Simulation summary

Task: estimate the RPBE + transition-state theory with r2SCAN vibrations result for a Ca vacancy in orthorhombic CaSi (Cmcm) (remark: the same calculation in r2SCAN missed its lab check on diffusion in compounds).
Answer: log10 of the defect's own diffusion coefficient in cm²/s at 300 °C (along b) -11.4